First-principles data

Within PBEsol ΔSCF on r2SCAN+rVV10 geometries, a C atom (bonded to H, 2 C and Zr; one of 5 alike) of intact adsorbed ZrCp(NMe2)3 on clean Cu(111) (coverage 0.67 per nm²) (remark: not checked against measurements; a charge-transfer final state, so the main line may lie higher) is found to have a core-level C 1s binding-energy shift (relative to C bonded to H, 2 C and Zr in gaseous ZrCp(NMe2)3, after adding the adsorbate-free surface's work function) of 0.27 eV.
Within r2SCAN, an O atom (bonded to 2 In and 1 Ga; 2.69 Å from the defect) (the higher in coupling of 2 such) at an O vacancy holding two H (charge 0; as two H on metals; the missing O was bonded to 3 In and 1 Ga; nearest metals In at 1.9 Å, In at 2.1 Å, Ga at 2.4 Å, In at 2.5 Å and In at 3.9 Å) in amorphous In-Ga oxide (In:Ga = 1:1) (remark: such values missed their lab check; a learned potential made the glass) is found to have a quadrupole coupling C_Q of ¹⁷O of 4.45 MHz and a field-gradient asymmetry η of 0.87.
H adatom on Ir(211) with 2.2 MeCp per nm² preadsorbed (1.82 nm² cell) was studied in r2SCAN+rVV10//rev-vdW-DF2 (remark: the same calculation in rev-vdW-DF2 missed its lab check on clean surfaces; the clean surface's cell may differ in width), where its change in adsorption energy from the clean surface (positive if weaker) equals 0.24 eV.
the surface reaction SiCl3N(CH3)2_ads → SiCl2N(CH3)2_ads + Cl_ads on NiSi(010) terminated by both Ni and Si atoms (axis convention b < a < c) was studied in rev-vdW-DF2 (remark: this method missed its lab check), where its activation barrier from the adsorbed reactant equals 0.16 eV and its energy of the transition state relative to the gas-phase reactant equals -0.51 eV.